Simulation summary

## BaSrZnP2 (Cmc21)
r²SCAN+rVV10 results
heat capacity per unit mass at constant volume and 298 K: 0.334 J/g·K